{"formula": "perovskite KNbO3", "case": "(001) film at +1% biaxial strain, space group Amm2, pseudocubic axes a ≤ b", "xc": "DFT-PBEsol", "remark": "not checked against measurements", "mean Nb polar displacement ⟨u_a⟩ [Å]": 0.138, "mean polar off-centring of niobium along the b axis [Å]": 0.138, "mean polar displacement Δ_Nb along c [Å]": 0.000}